First-principles data

We ran scalar-relativistic r²SCAN on a neutral Y atom interacting with a neutral Xe atom in vacuum (lowest-energy electronic state found) and found that its highest occupied molecular orbital energy at a separation of 2.4 Å is -2.62 eV, its highest occupied molecular orbital energy at a separation of 2.6 Å is -2.72 eV, its highest occupied molecular orbital energy at a separation of 2.8 Å is -2.82 eV, its highest occupied molecular orbital energy at a separation of 3 Å is -2.89 eV, its highest occupied molecular orbital energy at a separation of 3.25 Å is -2.98 eV and its highest occupied molecular orbital energy at a separation of 3.5 Å is -3.04 eV.

When a neutral Ni atom interacting with a neutral Tc atom in vacuum (lowest-energy electronic state found) is calculated with scalar-relativistic r²SCAN, the highest occupied molecular orbital energy at a separation of 0.7 Å is -4.25 eV, the highest occupied molecular orbital energy at a separation of 0.8 Å is -4.47 eV, the highest occupied molecular orbital energy at a separation of 0.9 Å is -4.54 eV, the highest occupied molecular orbital energy at a separation of 1 Å is -4.54 eV, the highest occupied molecular orbital energy at a separation of 1.1 Å is -3.68 eV and the highest occupied molecular orbital energy at a separation of 1.2 Å is -3.65 eV.

When a neutral S atom interacting with a neutral Cu atom in vacuum (lowest-energy electronic state found) is calculated with scalar-relativistic r²SCAN, the highest occupied molecular orbital energy at a separation of 1.8 Å is -5.41 eV.

When a neutral Lu atom interacting with a neutral Hf atom in vacuum (lowest-energy electronic state found) is calculated with scalar-relativistic r²SCAN, the highest occupied molecular orbital energy at a separation of 0.9 Å is -4.24 eV, the highest occupied molecular orbital energy at a separation of 1 Å is -3.79 eV, the highest occupied molecular orbital energy at a separation of 1.1 Å is -3.69 eV, the highest occupied molecular orbital energy at a separation of 1.2 Å is -3.89 eV, the highest occupied molecular orbital energy at a separation of 1.3 Å is -3.21 eV and the highest occupied molecular orbital energy at a separation of 1.4 Å is -2.75 eV.

We ran scalar-relativistic r²SCAN on an isolated pair of neutral F and Hg atoms (lowest electronic state found) and found that its highest occupied molecular orbital energy at a separation of 1.2 Å is -2.70 eV, its highest occupied molecular orbital energy at a separation of 1.3 Å is -3.57 eV, its highest occupied molecular orbital energy at a separation of 1.4 Å is -4.38 eV, its highest occupied molecular orbital energy at a separation of 1.5 Å is -5.05 eV, its highest occupied molecular orbital energy at a separation of 1.6 Å is -5.59 eV and its highest occupied molecular orbital energy at a separation of 1.8 Å is -6.38 eV.

We ran scalar-relativistic r²SCAN on a neutral Fe atom interacting with a neutral Ge atom in vacuum (lowest-energy electronic state found) and found that its highest occupied molecular orbital energy at a separation of 0.6 Å is -5.64 eV, its highest occupied molecular orbital energy at a separation of 0.7 Å is -5.07 eV, its highest occupied molecular orbital energy at a separation of 0.8 Å is -4.95 eV, its highest occupied molecular orbital energy at a separation of 0.9 Å is -4.71 eV, its highest occupied molecular orbital energy at a separation of 1 Å is -4.16 eV and its highest occupied molecular orbital energy at a separation of 1.1 Å is -3.95 eV.

When a neutral Y atom interacting with a neutral Zr atom in vacuum (lowest-energy electronic state found) is calculated with scalar-relativistic r²SCAN, the highest occupied molecular orbital energy at a separation of 0.7 Å is -4.97 eV, the highest occupied molecular orbital energy at a separation of 0.8 Å is -4.88 eV, the highest occupied molecular orbital energy at a separation of 0.9 Å is -4.91 eV, the highest occupied molecular orbital energy at a separation of 1 Å is -4.91 eV, the highest occupied molecular orbital energy at a separation of 1.1 Å is -4.50 eV and the highest occupied molecular orbital energy at a separation of 1.2 Å is -4.17 eV.

When a neutral Ne atom interacting with a neutral Ge atom in vacuum (lowest-energy electronic state found) is calculated with scalar-relativistic r²SCAN, the highest occupied molecular orbital energy at a separation of 0.45 Å is -4.80 eV, the highest occupied molecular orbital energy at a separation of 0.5 Å is -4.30 eV, the highest occupied molecular orbital energy at a separation of 0.6 Å is -4.45 eV, the highest occupied molecular orbital energy at a separation of 0.7 Å is -4.11 eV, the highest occupied molecular orbital energy at a separation of 0.8 Å is -4.45 eV and the highest occupied molecular orbital energy at a separation of 0.9 Å is -4.11 eV.